bare W(100), one impact of a neutral 25 eV He atom, incident along the normal, on a line that passes 1.21 Å from W at the top and 1.58 Å from W at the top, slab at 0 K, depths below the host's highest atom, negative above it | r2SCAN molecular dynamics (remark: the slab is thin for this impact; one trajectory, not a mean) | depth of the projectile (at 340.9 fs): 9.05 Å
initially bare Si(100), with buckled dimers (p(2×2)), after adding 13.5 F per nm², one impact of a neutral 50 eV Ar atom, incident at 55° from the normal, on a line that passes 1.98 Å from F 1.0 Å above the top and 0.81 Å from F 0.9 Å above the top, slab at 0 K, depths below the host's highest atom, negative above it | r2SCAN molecular dynamics (remark: the slab is thin for this impact; one trajectory, not a mean) | depth of the projectile (at 0.8 fs): -4.03 Å | depth of the projectile (at 5 fs): -3.66 Å | depth of the projectile (at 9.2 fs): -3.29 Å | depth of the projectile (at 13.4 fs): -2.92 Å | depth of the projectile (at 17.7 fs): -2.57 Å | depth of the projectile (at 21.9 fs): -2.23 Å
rearranged form of amorphous Si3N4 with F and NH, one impact of a neutral 35 eV Ar atom, incident along the normal, aimed at a point 0.1 Å from the middle of the widest gap between the top atoms, on a line that passes 0.24 Å from H 1.7 Å below the top and 0.37 Å from N 2.5 Å below the top, slab at 0 K, at the moment of the greatest force on the projectile | r2SCAN molecular dynamics (remark: the slab is thin for this impact; one trajectory, not a mean; a learned potential made the glass) | depth of the projectile (below the host's highest atom, negative above it): 1.25 Å
fluorinated monoclinic HfO2(-111), with 18.3 F per nm², one impact of a neutral 50 eV Kr atom, incident along the normal, on a line that passes 1.14 Å from F 1.0 Å above the top and 1.30 Å from Hf 0.5 Å below the top, slab at 0 K, depths below the host's highest atom, negative above it | r2SCAN molecular dynamics (remark: one trajectory, not a mean) | depth of the projectile (at 1.2 fs): -4.10 Å | depth of the projectile (at 7.3 fs): -3.45 Å | depth of the projectile (at 13.4 fs): -2.80 Å | depth of the projectile (at 19.6 fs): -2.15 Å | depth of the projectile (at 26.4 fs): -1.52 Å | depth of the projectile (at 34.1 fs): -0.89 Å
bare TiN(100), one impact of a neutral 50 eV Ar atom, incident at 55° from the normal, on a line that passes 1.89 Å from N at the top and 1.72 Å from Ti 0.2 Å below the top, slab at 0 K, depths below the host's highest atom, negative above it | r2SCAN molecular dynamics (remark: one trajectory, not a mean) | depth of the projectile (at 0.8 fs): -3.98 Å | depth of the projectile (at 5 fs): -3.60 Å | depth of the projectile (at 9.2 fs): -3.23 Å | depth of the projectile (at 13.4 fs): -2.86 Å | depth of the projectile (at 17.6 fs): -2.48 Å | depth of the projectile (at 21.8 fs): -2.12 Å
bare Al(100), one impact of a neutral 25 eV Ar atom, incident along the normal, aimed at a point 0.1 Å from the highest Al atom, on a line that passes 0.10 Å from Al at the top and 1.90 Å from Al 2.1 Å below the top, slab at 0 K, depths below the host's highest atom, negative above it | r2SCAN molecular dynamics (remark: one trajectory, not a mean) | depth of the projectile (at 1.2 fs): -3.87 Å | depth of the projectile (at 7.1 fs): -3.22 Å | depth of the projectile (at 13 fs): -2.57 Å | depth of the projectile (at 19.1 fs): -1.92 Å | depth of the projectile (at 26 fs): -1.30 Å | depth of the projectile (at 27.5 fs): -1.22 Å
amorphous SiO2 with 1.4 free OH per nm², one impact of a neutral 25 eV Cl atom, incident along the normal, on a line that passes 0.34 Å from O 0.6 Å below the top and 1.46 Å from Si 1.2 Å below the top, slab at 0 K, depths below the host's highest atom, negative above it | r2SCAN molecular dynamics (remark: the slab is thin for this impact; one trajectory, not a mean; a learned potential made the glass) | depth of the projectile (at 37.7 fs): 0.39 Å | depth of the projectile (at 53.5 fs): 0.80 Å | depth of the projectile (at 95.8 fs): 1.55 Å | depth of the projectile (at 170 fs): 1.37 Å | depth of the projectile (at 207.2 fs): 0.79 Å | depth of the projectile (at 265.7 fs): 0.01 Å
Mo(110)-(2×1)-O, 0.5 ML O in threefold hollow sites, one impact of a neutral 25 eV Ar atom, normal-incidence trajectory aimed 0.1 Å off the highest atom (O), 0.10 Å from O at height 1.1 Å above the top and 1.65 Å from top-level Mo, slab at 0 K, depths from the highest host atom, positive downward | r2SCAN molecular dynamics (remark: one trajectory, not a mean) | depth of the projectile (at 1.2 fs): -4.44 Å | depth of the projectile (at 7.1 fs): -3.79 Å | depth of the projectile (at 13.1 fs): -3.14 Å | depth of the projectile (at 19.6 fs): -2.50 Å | depth of the projectile (at 24.6 fs): -2.15 Å | depth of the projectile (at 32.8 fs): -1.84 Å
monolayer of WSe2, one impact of a neutral 25 eV H atom, incident along the normal, aimed at a point 0.1 Å from the highest W atom, on a line that passes 1.84 Å from Se at the top and 1.87 Å from Se at the top, slab at 0 K, depths below the host's highest atom, negative above it | r2SCAN molecular dynamics (remark: one trajectory, not a mean) | depth of the projectile (at 5.4 fs): 0.85 Å | depth of the projectile (at 6.5 fs): 0.47 Å | depth of the projectile (at 7.4 fs): -0.14 Å | depth of the projectile (at 8.3 fs): -0.75 Å | depth of the projectile (at 10.2 fs): -1.96 Å | depth of the projectile (at 11.1 fs): -2.57 Å
GaN(0001) with three Cl for every four top Ga atoms, one impact of a neutral 50 eV Ar atom, impact along the surface normal, b = 1.65 Å relative to Cl 1.8 Å above the top and b = 1.91 Å relative to Cl 1.8 Å above the top, slab at 0 K, depths from the host's highest atom, sign negative above it | r2SCAN molecular dynamics (remark: one trajectory, not a mean) | depth of the projectile (at 0.8 fs): -5.07 Å | depth of the projectile (at 5 fs): -4.42 Å | depth of the projectile (at 9.2 fs): -3.77 Å | depth of the projectile (at 13.5 fs): -3.13 Å | depth of the projectile (at 18 fs): -2.48 Å | depth of the projectile (at 22.9 fs): -1.84 Å